Computed values

formula  symmetry  system  theory  calculated band-gap energy [eV]
LaIrZn  P-6m2  (11-20) surface, 4.3 Å film  DFT-HSE06  0.00
Sc4SnBiN2  No. 187  -  DFT-HSE06  0.00